1. benzene adsorbed on bare monoclinic HfO2(-111), coverage 0.76 per nm², intact: HSE06-D3//r2SCAN+rVV10 adsorption energy (negative if bound) -1.04 eV
2. c-Si, complex of a nitrogen substitutional and a selenium substitutional, charge 0, spin 1/2, about C3v symmetry, nucleus: N with 3 Si at 1.83 Å, part of the defect, 4.56 Å from the atom with the most spin: PBEsol on HSE06 geometries (remark: the cell is far too small for this state; sensitive to the k-mesh) ¹⁴N isotropic hyperfine coupling constant 20.6 MHz, ¹⁴N anisotropic hyperfine constant b (A∥ = a + 2b) 0.58 MHz, ¹⁴N nuclear quadrupole coupling constant -3.01 MHz, ∫(ρ↑ − ρ↓) dV over the atom's Voronoi cell 0.019 electrons